Calculated properties

PBE+D4 run on In2SeTe [R3m] finished: E_f = -0.36 eV per atom
DFT-PBE run on Al3N2P2Y [Cm] finished: E_f = -0.88 eV per atom
PW91 run on Ga5N2PSbAs [Cm] (remark: doubtful: it includes the strain energy of another functional's geometry) finished: E_f = -0.12 eV per atom
PET-OMAD-S (machine-learned potential) run on Si7Sn9 [Cmm2] finished: E_f = 0.12 eV per atom
PET-OMat-S (machine-learned potential) run on C3Ge5 [P-43m] finished: E_f = 0.57 eV per atom
PET-OMAD-S (machine-learned potential) run on S3SeSn2, nanosheet finished: E_f = -0.40 eV per atom
DFT-PBEsol run on Au2BrCl [I41md] finished: E_f = -0.16 eV per atom
r2SCAN+rVV10 run on S2W [P63/mmc] finished: E_f = -0.97 eV per atom; vs observed: formation enthalpy = -62 kcal/mol (298 K)
optB88-vdW run on GeSb2Se2Te2 [R3m] (remark: doubtful: it includes the strain energy of another functional's geometry) finished: E_f = -0.16 eV per atom
SevenNet-l3i5 (machine-learned potential) run on AlCu2InO4 [P2/m] finished: E_f = -1.55 eV per atom
DFT-PBE run on C3Fe9GeIn2 [P-3m1] (remark: doubtful: it includes the strain energy of another functional's geometry) finished: E_f = 0.11 eV per atom
DFT (LDA) run on NbSi8TaTi2 [Pm] (remark: doubtful: it includes the strain energy of another functional's geometry) finished: E_f = -0.54 eV per atom
DFT-PBEsol run on rhombohedral Ni3S2 (remark: doubtful: it includes the strain energy of another functional's geometry) finished: E_f = -0.45 eV per atom; vs observed: formation enthalpy = -202.9 kJ/mol (298 K)
DFT-PBEsol run on CsRbPdBr3Cl3 [C2] finished: E_f = -1.22 eV per atom
DFT-PBEsol run on Ca2Au2Pb [P4/mbm] finished: E_f = -0.70 eV per atom
DFT (LDA) run on HfSi2N4 [I-42d] (remark: doubtful: it includes the strain energy of another functional's geometry) finished: E_f = -1.45 eV per atom
SevenNet-0 (machine-learned potential) run on CrN6Nb2Ta3 [P3] finished: E_f = -0.78 eV per atom
DFT-PBE run on Al3Co [Pm-3m] finished: E_f = -0.21 eV per atom; vs observed: Al3Co (phase not stated): formation enthalpy = -36.4 kcal/mol, or -0.395 eV/atom (298 K)
revPBE+D3(BJ) run on InAlP2 [R3m] (remark: doubtful: it includes the strain energy of another functional's geometry) finished: E_f = -0.29 eV per atom
DFT-PBEsol run on beta-GaSe (remark: doubtful: it includes the strain energy of another functional's geometry) finished: E_f = -0.55 eV per atom; vs observed: GaSe (phase not stated): formation enthalpy = -158.99 kJ/mol (298 K)
PBE+D2 run on S4SnZr [C2/m] (remark: doubtful: it includes the strain energy of another functional's geometry) finished: E_f = -0.95 eV per atom
PET-OMAD-S (machine-learned potential) run on Mo6W [C2/m] finished: E_f = 0.00 eV per atom
DFT (r2SCAN) run on t-HfO2 (remark: doubtful: it includes the strain energy of another functional's geometry) finished: E_f = -3.75 eV per atom; vs observed: HfO2 (monoclinic, P21/c): formation enthalpy = -1144.7 kJ/mol (298 K)
SevenNet-0 (machine-learned potential) run on Ni2GeSi [P21] finished: E_f = -0.32 eV per atom